DFT results

crystal & space group & system & expt. & method & result \\
\hline
scheelite-type BaWO$_4$ & - & - & density = 6.35 g/cm³ (tetragonal) & PBE0 & calculated least direct gap 7.24 eV; density 6.29 g/cm³; energy above competing phases -112 meV/atom \\
yttrium tin fluoride (YSnF$_7$) & P2$_1$ & - & - & HSE06 & calculated least direct gap 7.51 eV \\
LiGeBO4 & I-4 & - & - & HSE06 & calculated least direct gap 7.11 eV; density 3.66 g/cm³; energy above competing phases -26 meV/atom \\
lithium copper selenide (LiCuSe) & P4/nmm & - & - & HSE06 & calculated least direct gap 2.01 eV \\
copper manganese fluoride (CuMnF$_4$) & P2$_1$/c & - & - & r2SCAN & calculated least direct gap 0.45 eV \\
Tl2HgTe2 & Ibam & - & - & HSE06 & calculated least direct gap 0.92 eV \\
S$_{18}$Cl$_2$ & C2 & - & - & r2SCAN+D4 & calculated least direct gap 2.35 eV \\
Cs$_4$Au$_2$(CN)Cl & R3m & - & - & HSE06 & calculated least direct gap 3.98 eV \\
gold tantalum nitride (AuTaN$_2$) & R$\bar{3}$m & - & - & HSE06 & calculated least direct gap 0.94 eV \\
Cd3Te2Cl2 & I213 & - & - & HSE06 & calculated least direct gap 2.58 eV \\
barium phosphide (Ba$_3$P$_{14}$) & P$\bar{1}$ & - & - & r2SCAN+rVV10 & calculated least direct gap 1.70 eV \\
Mg2SiSe4 & Pnma & no spin & - & HSEsol & calculated least direct gap 3.01 eV; density 4.07 g/cm³ \\
TaI$_3$Br$_2$ & P6$_3$/mmc & - & - & HSE06 & calculated least direct gap 2.87 eV \\
Cs2(PF6)I & P312 & - & - & r2SCANh & calculated least direct gap 5.03 eV; density 2.73 g/cm³; energy above competing phases 31 meV/atom \\
KCdP7 & R3 & - & - & HSE06 & calculated least direct gap 2.27 eV \\
HfSe$_2$S & P2$_1$/m & - & - & HSE06 & calculated least direct gap 1.27 eV \\